Simulation summary

amorphous phase of InGaZnO<sub>4</sub> (270 K/ps quench), O atom (bonded to 2 In and 2 Zn; 3.97 Å from the defect) at interstitial H (charge -1; as a hydroxyl; nearest metals Ga at 2.4 Å, In at 2.5 Å, Zn at 2.6 Å, In at 2.7 Å and Zn at 2.7 Å) by HSE06 on r2SCAN geometries (remark: such values missed their lab check; a learned potential made the glass; it may ionize in a larger cell; metals trap two of the electrons, and in HSE06 such forms are almost never as stable as charge +1; includes a lasting rearrangement of the glass) => ¹⁷O quadrupolar coupling constant C_Q 2.72 MHz